{"formula": "the reaction BH3* + Br* → BH2* + HBr* on Mo(111)", "xc": "harmonic transition-state theory on RPBE//rev-vdW-DF2", "remark": "only an estimate, as no saddle converged", "200 °C forward rate constant per site at unit coverages, log10(k/s⁻¹)": -11.5, "300 °C forward rate constant per site at unit coverages, log10(k/s⁻¹)": -7.1, "400 °C forward rate constant per site at unit coverages, log10(k/s⁻¹)": -4.0, "log10 of the reverse rate constant in s⁻¹ at 300 °C, per site at unit coverages": 10.0}
{"formula": "decomposition of surface-bound CH3CO to surface-bound CH3C and oxygen adatom on Ru(10-11)", "xc": "harmonic transition-state theory on r²SCAN+rVV10//rev-vdW-DF2", "remark": "the same calculation in rev-vdW-DF2 missed its lab check on barriers", "log₁₀ of the forward rate constant kf (s⁻¹) at 200 °C": 7.3, "log₁₀ of the forward rate constant kf (s⁻¹) at 300 °C": 8.3, "log₁₀ of the forward rate constant kf (s⁻¹) at 400 °C": 9.0, "log10 of the reverse rate constant in s⁻¹ at 300 °C, per site at unit coverages": -3.6}